First-principles data

Compound; Space group; Case; Theory; Remark; Result
Ti2SnS4Te2; Cm; -; HSE06+D3(BJ); -; calculated bandgap energy 0.00 eV
CaPuO4; R-3m, no. 166; (11-20) face, 3.8 Å thin film; DFT (r2SCAN); -; largest atomic spin magnetic moment 2.414 Bohr magnetons
Au3Bi5Sb; P31m; (10-10) surface, 17.6 Å film; optPBE-vdW; -; calculated bandgap energy 0.00 eV
SrFeN2; Cmce, no. 64; -; DFT (PBEsol); -; calculated bandgap energy 0.00 eV
MgCu2SnTe4; I-42m; -; DFT (PBEsol); -; "calculated maximum bandgap in the neighbourhood of the Fermi energy 0.269 eV; calculated HOMO-LUMO gap 0.075 eV"
InAl4As2Sb3; R3m, no. 160; substitutional S impurity at the As site (site 1 of 2), dopant: S, 12.5%; r2SCAN+rVV10; doubtful: the moment doesn't fit the electron count, so bands are partly filled on this k-mesh; "net magnetic moment of the simulation cell (spin only) 0.557 Bohr magnetons; largest atomic spin magnetic moment 0.060 Bohr magnetons"
TiAl2; I41/amd, no. 141; substitutional Cr impurity at the Al site (next to 8 Al and 4 Ti), 1/16 substitution; hybrid DFT (HSE06); doubtful: it includes the strain energy of another functional's geometry; substitutional energy 1.86 eV
Zr2SnPtSe8; P3m1; neutral Pt-on-Zr antisite (site 1 of 2), 36-atom cell, from the pure elements; PET-OMat-S (machine-learned potential); doubtful: it includes the strain energy of another functional's geometry; E_f 3.64 eV
B7N5P2; R3m, no. 160; substitutional Te impurity at the P site (site 1 of 2), dopant: Te, 16.7%; r2SCAN+D4+SOC; -; near-Fermi-level density of states (DOS, window half-width ≈ 0.4 eV) 0.081 states/eV per atom
TiTa3V8; P3m1, no. 156; neutral Ta-site vacancy (next to 1 Ta, 3 Ti and 12 V), 36-atom supercell, elemental reference states; DFT (PBEsol); -; E_f 5.50 eV
InGaBP3; Imm2; neutral In-on-Ga antisite, 30-atom cell, from the pure elements; DFT (LDA); doubtful: it includes the strain energy of another functional's geometry; E_f 0.74 eV
YNiAl4; P21/m, no. 11; neutral Y-site vacancy, 24-atom supercell, elemental reference states; DFT (PBEsol); -; E_f 3.39 eV